Simulation summary

Br6 Cd1 Rb1 Sb1 in P312
functional: OFR2
volume: 36.5 Å^3/atom

CaLaAuNi in Amm2, orthorhombic
functional: hybrid DFT (HSE06)
remark: doubtful: it includes the strain energy of another functional's geometry
enthalpy of formation: -0.46 eV atom⁻¹